zinc blende AlN with Ga on 50% of the cation sites, stress-free, one quasi-random Al24Ga24N48 cell by r²SCAN+rVV10 (remark: not checked against measurements) → energy difference from the wurtzite phase, E − E_wurtzite 24.0 meV per formula unit